formula	symmetry	system	functional	remark	result	experimental value
ordered SrAl2Te2.5Se1.5	P1, No. 1	-	r²SCAN	-	bulk modulus K 28 GPa	-
ordered ZnS0.5Se0.25Te0.25	Pm, No. 6	+1.6% strain applied along the [100] axis	HSE	-	theoretical VBM–CBM gap 1.88 eV	-
Ba2RuAlO6	Fm-3m, No. 225	applied [110]–[001] shear of +1.5%	r²SCAN	not the ground state	lowest zone-center optical phonon frequency (negative if imaginary) 139.0 cm⁻¹	-
Fe3Al	Fm-3m	-1% biaxial strain in the (001) plane	GGA-PBEsol	-	cell volume per atom 11.3 Å³ per atom	-
LiBa2AgBr6	R3, No. 146	-	GGA-PBEsol	-	lowest zone-center optical phonon frequency (negative if imaginary) 43.92 cm⁻¹; average high-frequency dielectric constant 3.819; directionally averaged long-wavelength refractive index 1.954; n_e − n_o -0.031	-
Mn4Pd4Ge	I4/mmm, No. 139	-	WC	not the ground state	net spin moment 1.80 Bohr magnetons per atom	-
calcium thiogallate	Cccm, No. 66	-	r²SCAN	-	lowest zone-center optical phonon frequency (negative if imaginary) 58.07 cm⁻¹; κ_l,avg (300 K) 3.130 W/m·K; κ_l,avg (300 K, no isotope scattering) 3.159 W/m·K	-
TiMnRu2	P4/mmm	-	HSE	-	lowest zone-center optical phonon frequency (negative if imaginary) 154.3 cm⁻¹	-
CdHg2S3	P3m1, No. 156	-	r²SCAN	-	E_f -0.43 eV per atom	-
CrSi2	P4/mmm	-	rVV10	not the ground state	second-order elastic constant C12 94.69 GPa; second-order elastic constant C13 106.0 GPa; second-order elastic constant C33 243.1 GPa; second-order elastic constant C44 119.7 GPa; largest on-site spin moment 1.412 μ_B; polycrystalline Poisson's ratio ν (Hill average) 0.256	CrSi2 (P6222): Poisson's ratio = 0.18
CsMgH2F	P4/mmm, No. 123	-	SOGGA	-	bulk modulus K 45 GPa	-
ordered Sr0.75Ca0.25O	Pm-3m, No. 221	-	HSE	-	theoretical VBM–CBM gap 4.86 eV	-
ordered Ba0.5Ca0.5O	P63/mmc, No. 194	-	GGA-PBEsol	-	cell volume per atom 16.5 Å³ per atom	-
InGa2N2As	P3m1	at 15 GPa	r²SCAN	-	relative volume variation -9.995 %	-
ordered In0.5Ga0.5SeI	Cm, No. 8	-0.75% (010) biaxial strain	rVV10	-	lowest zone-center optical phonon frequency (negative if imaginary) 29.85 cm⁻¹	-
CsRbAu2	P4/mmm	-	GGA-PBEsol	without LO-TO splitting	highest-frequency Γ mode without LO–TO splitting 89 cm⁻¹	-
ThCr2Si2-type SrCo2Si2	I4/mmm	-	BEEF-vdW	-	cell volume per atom 16.6 Å³ per atom	-
SnZn3SSe3	Pmm2, No. 25	-	r²SCAN	-	lowest zone-center optical phonon frequency (negative if imaginary) -61.10 cm⁻¹; average high-frequency dielectric constant 7.512; directionally averaged long-wavelength refractive index 2.741	-
MgNiO2	P4/mmm, No. 123	-	LDA	doubtful	cell volume per atom 8.5 Å³ per atom	-
LaAuSO2	P21, No. 4	-	r²SCAN	-	cell volume per atom 20.4 Å³ per atom	-
MnFe2Pt	I4/mmm, No. 139	-	HSE	not the ground state	electronic DOS in a window of about ±0.2 eV centered on the Fermi energy 0.530 states/eV per atom; DOS spin polarization near E_F -59.19 %; largest on-site spin moment 4.104 μ_B	-
ordered In0.6Al0.4As0.2Sb0.8	R3m, No. 160	-1% (0001) biaxial strain	SevenNet-l3i5 (machine-learned potential)	without LO-TO splitting	highest-frequency Γ mode without LO–TO splitting 322 cm⁻¹	-
MoSeTe	R3m, No. 160	-	vdW-DF-cx	-	second-order elastic constant C33 49.19 GPa; second-order elastic constant C44 22.27 GPa; polycrystalline Poisson's ratio ν (Hill average) 0.205	-
LaCdSi2	P-3m1	-	HSE	-	lowest zone-center optical phonon frequency (negative if imaginary) 49.34 cm⁻¹	-
AgZrRuRh	F-43m, No. 216	-	GGA-PBEsol	without LO-TO splitting	highest-frequency Γ mode without LO–TO splitting 179 cm⁻¹	-
BeHgGeSe4	I-4, No. 82	-	HSE	-	cell volume per atom 24.3 Å³ per atom	-
Hf2TiC3	I4/mmm, No. 139	-	r²SCAN	-	E_f -1.09 eV per atom	-
Ga4AsBi3	R3m, No. 160	-	r²SCAN	-	a-axis lattice constant 4.376 Å; c 42.92 Å; calculated density 6.866 g cm⁻³; mean NN distance 2.635 Å	-
Rb2AuCl	P4/mmm, No. 123	-	GGA-PBEsol	-	cell volume per atom 31.0 Å³ per atom	-
Sr2Au3Ge	R-3m, No. 166	+0.75% (0001) biaxial strain	LDA	-	electronic DOS in a window of about ±0.2 eV centered on the Fermi energy 0.408 states/eV per atom	-
BaLaCu4	P6/mmm, No. 191	-	GGA-PBEsol	-	Hill shear modulus 16.84 GPa; Young's modulus E in the Hill approximation 45.93 GPa; second-order elastic constant C11 85.50 GPa; second-order elastic constant C12 53.25 GPa; second-order elastic constant C13 43.36 GPa; second-order elastic constant C33 64.64 GPa	-
Cs2SeI4	I4/mmm, No. 139	-	r²SCAN	-	static dielectric constant κ 6.8	-